Calculations on a surface Al atom (bonded to 3 O, and to Cl of the adsorbate; 0.2 Å below the adsorbate-free surface's top heavy atom) beside reacted TiCl4 (split into Cl3Ti (on Al and O) and Cl (on Al)) on bare amorphous Al₂O₃ substrate (coverage 0.90 per nm²) with HSE06 ΔSCF on r²SCAN+rVV10 geometries (remark: its lab check passed, but had no case like this; one small patch, and a learned potential made the glass; other products may be lower) yield an Al 2p3/2 core-level shift with respect to the substrate line of 0.47 eV.